Simulation summary

Formula & Symmetry & System & lab value & Functional & Remark & Result \\
\hline
Cu3Na2RbP2 & R-3m, rhombohedral & - & - & PBEsol+D3(BJ) & doubtful: the gap is so narrow that the bands may be inverted & hole conductivity effective mass (directional harmonic mean) 0.159 m_e \\
K2TeBr4I2 & C2/m, monoclinic & -3% biaxial strain in the (010) plane & - & DFT (PBEsol) & - & hole conductivity effective mass (directional harmonic mean) 0.846 m_e; strain energy Es 4.490 meV/atom; average in-plane stress (tensile positive) -0.645 GPa \\
copper zinc germanium sulfide & Ama2, orthorhombic & - & - & PBEsol+D3 & doubtful: the gap is so narrow that the bands may be inverted & hole conductivity effective mass (directional harmonic mean) 0.236 m_e \\
Sn3As4 & P-43m, cubic & - & - & DFT (PBEsol) & - & hole conductivity effective mass (directional harmonic mean) 0.354 m_e \\
neon & Im-3m, cubic & - & - & r2SCAN+D3(BJ) & doubtful: two programs disagree under rVV10 & hole conductivity effective mass (directional harmonic mean) 5.624 m_e \\
Ga2Te5 & I4/m & +3.38% shear strain between [001] and [100] & - & HSE06 hybrid DFT & doubtful & hole conductivity effective mass (directional harmonic mean) 0.459 m_e \\
ordered Cs1.5Rb0.5KP & P3m1, trigonal & - & - & r2SCAN meta-GGA & - & hole conductivity effective mass (directional harmonic mean) 1.738 m_e \\
beta-gallium(III) selenide & - & -2% uniaxial strain along [001] & - & DFT (PBEsol) & - & hole conductivity effective mass (directional harmonic mean) 0.271 m_e; strain energy Es 2.306 meV/atom; axial stress under uniaxial loading (tensile positive) -1.404 GPa \\
Mg2PbSe2Te & Immm, orthorhombic & +0.75% uniaxial strain along [001] & - & DFT (PBEsol) & - & hole conductivity effective mass (directional harmonic mean) 0.133 m_e; strain energy Es 0.357 meV/atom; axial stress under uniaxial loading (tensile positive) 0.615 GPa \\
Cs2PtCl4IBr & I4mm & - & - & BEEF-vdW & - & hole conductivity effective mass (directional harmonic mean) 1.320 m_e \\
21R-silicon carbide & R3m, rhombohedral & - & SiC (4H, P63mc): hole mass 1 m_e (density-of-states) & GFN1-xTB (tight binding) & - & hole conductivity effective mass (directional harmonic mean) 0.885 m_e \\
C9H5N & P-1, triclinic & +0.75% biaxial strain in the (001) plane & - & AK13 & - & hole conductivity effective mass (directional harmonic mean) 5.570 m_e \\